First-principles data

r2SCAN+rVV10 gives a single Zn adatom on Si(111), with one CH3 on each top Si atom (remark: this method missed its lab check on metal adatoms) an adsorption energy from the free atom (negative if bound) of -0.109 eV. B3LYP-D4/C-PCM predicts that H$_{3}$PO$_{4}$-promoted Si–O hydrolysis in water of Si(CH$_{3}$)$_{2}$(OH)-OSiH$_{3}$ (a cluster model of low-k organosilicate glass) (associative pathway, 3 additional explicit waters, etchant concentration 1 mol/L) (remark: this method missed its lab check) has a Gibbs energy rise at 25 °C (between the two points that set ωB97M-V's barrier) of 100.1 kJ/mol.